* amorphous indium zinc oxide with an atomic In:Zn ratio of 1:3, O atom (neighbours Zn at 1.99 Å (which has 5 O), Zn at 2.01 Å (4 O), Zn at 2.07 Å (4 O), In at 2.09 Å (6 O); 2.42 Å from the defect) at interstitial H (charge -1; as H on metal; nearest metals Zn at 1.6 Å, In at 1.9 Å, Zn at 2.7 Å, Zn at 3.0 Å and Zn at 3.1 Å): LAK on r²SCAN geometries (remark: such values missed their lab check; a learned potential made the glass; usually not the lowest form at this charge) quadrupole coupling C_Q of ¹⁷O 4.67 MHz, field-gradient asymmetry η 0.48